{"compound": "cubic CuCl (110)/cubic BeSe (110)", "method": "r²SCAN+rVV10 with HSE06 band edges", "valence band discontinuity ΔE_v (positive if higher in CuCl) [eV]": -0.0430, "conduction band discontinuity ΔE_c (positive if higher in CuCl) [eV]": -1.02}
{"compound": "cubic BaTe (100)/bixbyite Lu2O3 (110)", "method": "r²SCAN+rVV10 with HSE06 band edges", "valence band discontinuity ΔE_v (positive if higher in BaTe) [eV]": 2.23, "conduction band discontinuity ΔE_c (positive if higher in BaTe) [eV]": -1.45}
{"compound": "Pm-3m SrZrO3(100) on R-3m NiCl2(0001)", "method": "r²SCAN+rVV10 with HSE06 band edges", "valence band discontinuity ΔE_v (positive if higher in SrZrO3) [eV]": 2.02, "conduction band discontinuity ΔE_c (positive if higher in SrZrO3) [eV]": 2.64}
{"compound": "tetragonal SnO2 (110)/cubic BAs (110)", "method": "r²SCAN+rVV10 with HSE06 band edges", "valence band discontinuity ΔE_v (positive if higher in SnO2) [eV]": -2.74, "conduction band discontinuity ΔE_c (positive if higher in SnO2) [eV]": -1.65}
{"compound": "R-3c Cr2O3(01-12) on Pcca BiGaO3(001)", "method": "r²SCAN+rVV10 with HSE06 band edges", "valence band discontinuity ΔE_v (positive if higher in Cr2O3) [eV]": -1.24, "conduction band discontinuity ΔE_c (positive if higher in Cr2O3) [eV]": 0.366}
{"compound": "rhombohedral CdCl2 (0001)/rhombohedral Bi2Te3 (0001)", "method": "r²SCAN+rVV10 with HSE06 band edges", "valence band discontinuity ΔE_v (positive if higher in CdCl2) [eV]": -3.41, "conduction band discontinuity ΔE_c (positive if higher in CdCl2) [eV]": 1.19}
{"compound": "rhombohedral AlF3 (01-12)/trigonal GeO2 (10-11)", "method": "r²SCAN+rVV10 with HSE06 band edges", "valence band discontinuity ΔE_v (positive if higher in AlF3) [eV]": -2.05, "conduction band discontinuity ΔE_c (positive if higher in AlF3) [eV]": 3.26}
{"compound": "F-43m CuI(110) on F-43m CdSe(110)", "method": "r²SCAN+rVV10 with HSE06 band edges", "valence band discontinuity ΔE_v (positive if higher in CuI) [eV]": 0.696, "conduction band discontinuity ΔE_c (positive if higher in CuI) [eV]": 1.86}
{"compound": "Fm-3m Ar(110) on I-42d CuGaS2(110)", "method": "r²SCAN+rVV10 with HSE06 band edges", "valence band discontinuity ΔE_v (positive if higher in Ar) [eV]": -5.15, "conduction band discontinuity ΔE_c (positive if higher in Ar) [eV]": 3.08}
{"compound": "Pnma SrHfO3(010) on Pm-3m PbTiO3(100)", "method": "r²SCAN+rVV10 with HSE06 band edges", "valence band discontinuity ΔE_v (positive if higher in SrHfO3) [eV]": -1.03, "conduction band discontinuity ΔE_c (positive if higher in SrHfO3) [eV]": 2.01}
{"compound": "cubic GaAs (110)/orthorhombic Na2PtO2 (001)", "method": "r²SCAN+rVV10 with HSE06 band edges", "valence band discontinuity ΔE_v (positive if higher in GaAs) [eV]": -0.372, "conduction band discontinuity ΔE_c (positive if higher in GaAs) [eV]": -2.25}
{"compound": "cubic MgS (100)/tetragonal CuAlS2 (110)", "method": "r²SCAN+rVV10 with HSE06 band edges", "valence band discontinuity ΔE_v (positive if higher in MgS) [eV]": -1.45, "conduction band discontinuity ΔE_c (positive if higher in MgS) [eV]": -0.747}